{"compound": "Si dangling bond back-bonded to two N and one O near the Si4O5N2/Si(001) interface", "system": "4.1 Å into the amorphous Si4O5N2 from interface 1, total charge 0, reaction: Si-Cl + H2O → Si-OH + HCl", "method": "r2SCAN+rVV10", "remark": "one path at one site in one model; an end point may not be fully relaxed; the path dips below its start; not checked against measurements", "energy of the initial state relative to the neutral passivated site alone and H2O in the gas [eV]": -0.46}
{"compound": "•Si≡O_3 centre near the polar-face 4H-SiC/SiO2 interface", "system": "4.6 Å into the amorphous SiO2 from interface 1, the Si face, (0001), of 4H-SiC against SiO2, total charge 0, reaction: Si-Cl + H2O → Si-OH + HCl", "method": "RPBE", "remark": "one path at one site in one model; an end point may not be fully relaxed; not checked against measurements", "energy of the initial state relative to the neutral passivated site alone and H2O in the gas [eV]": 0.46}
{"compound": "threefold-coordinated Si with back bonds to one Ge, one O and one Si near the interface of HfO2/SiO2 on Si-strained Si0.75Ge0.25(001)", "system": "0.6 Å into the Si0.75Ge0.25 from interface 1, the upper (001) face of Si0.75Ge0.25 against SiO2, total charge 0, reaction: among the atoms of Si-Cl + H2O, a step that breaks Si-Cl and O-H and forms Si-O, Hf-Cl and O-H", "method": "r2SCAN", "remark": "one path at one site in one model; not checked against measurements", "energy of the initial state relative to the neutral passivated site alone and H2O in the gas [eV]": 0.10, "energy of the final state relative to the neutral passivated site alone and H2O in the gas [eV]": -1.93}